formula  case  method  remark  result
Ge/In0.0625Ga0.9375As0.6875P0.3125 interface, (110) orientation, at the in-plane lattice constant of Ge  -  HSE06 + spin-orbit coupling  this method failed a lab check: barrier for electrons  conduction band offset (In0.0625Ga0.9375As0.6875P0.3125 relative to Ge) 0.061 eV
orthorhombic MgTi2O5(001)/tetragonal CdZnTe2(100) [zincblende (110)] junction  -  r2SCAN+rVV10  -  separation work 0.39 J/m^2; shortest distance across the interface 2.26 Å; interface dipole Δ -1.39 eV
F-43m SiGe(110) on Fm-3m PbSe(110)  -  r2SCAN+rVV10  -  separation work 1.02 J/m^2; shortest distance across the interface 2.28 Å
trigonal Ti6O(0001)/cubic GaSb(111)A junction  -  r2SCAN+rVV10  this method failed a lab check: work of separation  separation work 2.76 J/m^2
film of cubic BeTe(110) on tetragonal MgSiAs2(110)  -  HSE06  this method missed its lab check  valence band offset (BeTe relative to MgSiAs2) 0.28 eV; conduction band offset (BeTe relative to MgSiAs2) 0.91 eV
trigonal Ta2N(0001)/hexagonal FeSn(0001) junction  -  r2SCAN+rVV10  -  separation work 4.83 J/m^2; shortest distance across the interface 2.49 Å; contact potential V_c 0.13 eV
Ti3Rh5 on AlN(0001)  -  r2SCAN with HSE06 band edges  this method failed its lab check  electron barrier height 2.79 eV; hole barrier height 2.82 eV
cubic HoNiSb(110)/cubic Cu3TaS4(110) junction  -  r2SCAN+rVV10  -  separation work 1.62 J/m^2; shortest distance across the interface 2.25 Å; interface dipole Δ -0.32 eV
Ni(111) on ZrSiO4(101) (zircon structure)  -  r2SCAN+rVV10  -  equilibrium interfacial distance d_0 2.08 Å
GaAs/Ge(110) heterojunction with Tl replacing an interfacial Ge atom  1.46×10¹⁴ cm⁻²  r2SCAN  -  dopant segregation energy (interface minus Ge bulk) -0.14 eV
β-AlIn0.5Ga0.5O3/β-(Al0.75In0.25)2O3 interface, (010) orientation, at the in-plane lattice constant of β-AlIn0.5Ga0.5O3  -  a dielectric-dependent hybrid + spin-orbit coupling  this method failed a lab check: barrier for holes  valence band offset (β-AlIn0.5Ga0.5O3 relative to β-(Al0.75In0.25)2O3) 0.160 eV
LaGaO3/SrGeO3 interface, (001) orientation, at the in-plane lattice constant of SrGeO3  -  a dielectric-dependent hybrid + spin-orbit coupling  this method failed a lab check: barrier for electrons  conduction band offset (SrGeO3 relative to LaGaO3) -3.020 eV
P63/mmc V2GaC(0001) on Fm-3m NaH(100)  -  r2SCAN+rVV10  -  shortest distance across the interface 1.82 Å; interface dipole Δ 4.21 eV
film of hexagonal MgMoN2(0001) on monoclinic BiO2(100)  -  r2SCAN+rVV10 with HSE06 band edges  -  valence band offset (MgMoN2 relative to BiO2) 1.47 eV; conduction band offset (MgMoN2 relative to BiO2) 0.44 eV
cubic ZnSe(110)/cubic Ca3PN(110) junction  -  r2SCAN+rVV10  -  separation work 0.91 J/m^2; shortest distance across the interface 1.93 Å; interface dipole Δ 2.05 eV
InBi/Ge(110) metal-semiconductor junction  -  r2SCAN  -  interface energy 0.56 J/m^2
tetragonal In(001)/triclinic HfZrO4(001) [baddeleyite (001)] junction  -  r2SCAN+rVV10  this method failed a lab check: work of separation  separation work 0.59 J/m^2
monoclinic Y2SiO5(20-1)/phosphorene junction, which rearranged  -  r2SCAN+rVV10  an idealized interface; this method failed its lab check  inverse interface capacitance (electronic response only) 2.0 m²/F; frozen-ion interfacial contribution to the equivalent oxide thickness 0.7 Å
film of trigonal CaMg2Sb2(0001) on monoclinic Cu2SiSe3(010)  -  r2SCAN+rVV10 with HSE06 band edges  -  valence band offset (CaMg2Sb2 relative to Cu2SiSe3) 0.65 eV; conduction band offset (CaMg2Sb2 relative to Cu2SiSe3) 0.41 eV
a-Y0.9Si0.1O1.55 deposited on 4H-SiC  -  r2SCAN with hybrid band edges  a learned potential made the glass  hole tunneling barrier 2.22 eV
cubic HoS(100)/orthorhombic LaInO3(100) junction  -  r2SCAN+rVV10  -  shortest distance across the interface 2.13 Å; interface dipole Δ -0.32 eV
SiGe (93.75% Ge)/SiGe (37.5% Ge) interface, (001) orientation, at the in-plane lattice constant of Si0.25Ge0.75  -  HSE06 + spin-orbit coupling  -  conduction band offset (Si0.625Ge0.375 relative to Si0.0625Ge0.9375) -0.426 eV; valence band offset (Si0.0625Ge0.9375 relative to Si0.625Ge0.375) 0.413 eV; calculated E_g(Si0.0625Ge0.9375) 0.778 eV; calculated E_g(Si0.625Ge0.375) 0.765 eV
Rh2Si/InAlAs2(001) metal-semiconductor junction  -  r2SCAN  -  interface energy 1.06 J/m^2
crystalline Nb3Sc electrode on a-ZrO2, with 2 interfacial O atoms per nm²  -  r2SCAN  a learned potential made the glass  electrode work function (WF) after interface cleavage 3.992 eV; ideal work of separation with unrelaxed surfaces 3.589 J/m^2
ZnMgSe (68.75% Zn)/Hg0.5Zn0.5S0.6875Se0.3125 interface, (001) orientation, at the in-plane lattice constant of GaAs  -  HSE06 + spin-orbit coupling  -  conduction band offset (Hg0.5Zn0.5S0.6875Se0.3125 relative to Zn0.6875Mg0.3125Se) -1.108 eV; valence band offset (Zn0.6875Mg0.3125Se relative to Hg0.5Zn0.5S0.6875Se0.3125) -0.217 eV; calculated E_g(Zn0.6875Mg0.3125Se) 2.591 eV; calculated E_g(Hg0.5Zn0.5S0.6875Se0.3125) 1.266 eV
Ni3B/BAs(001) metal-semiconductor junction  -  r2SCAN  -  interface energy 1.25 J/m^2
I-42d MgSiAs2(110) on I-42d AgInS2(110)  -  r2SCAN+rVV10  -  separation work 0.91 J/m^2; minimum film–substrate interatomic distance 2.20 Å; interface dipole Δ -0.28 eV
Al-doped IrSi(001)/Si(111) interface (Al on Si site)  1.3×10¹⁴ cm⁻²  r2SCAN  another sort of site lies lower; the contact is strongly strained; an idealized interface; this method failed its lab check  energy on the substitutional site in the interior of Si relative to the main interface site 1.48 eV; energy at the substitutional site in the sixth Si atomic layer relative to the main interface site 1.45 eV; energy at the substitutional site in the third Si atomic layer relative to the main interface site 1.32 eV; energy difference ΔE for Si-site substitution in the first Si atomic layer, measured from the main interface site 0.88 eV; total energy with the impurity replacing Si in the first atomic layer of IrSi minus that with it at the main interface site 0.21 eV; energy difference (Ir site in the 3rd atomic plane of IrSi minus main interface site) -0.11 eV
RhSn2 on 3C-SiC(110)  -  r2SCAN with HSE06 band edges  this method failed its lab check  electron barrier height 0.57 eV; hole barrier height 1.65 eV
cubic ScAl3(110)/cubic CdTe(110) junction  -  r2SCAN+rVV10  this method failed a lab check: work of separation  separation work 1.11 J/m^2
tetragonal MgF2(100)/cubic ZrN(100) junction  -  r2SCAN+rVV10  an idealized interface; this method failed its lab check  inverse interface capacitance (electronic and ionic response) -3.6 m²/F; relaxed-ion equivalent oxide thickness change ΔEOT -1.2 Å
Ti2AlN/H-terminated diamond(110) metal-semiconductor junction  -  r2SCAN with HSE06 band edges  this method failed its lab check  electron barrier height 4.82 eV; hole barrier height 0.47 eV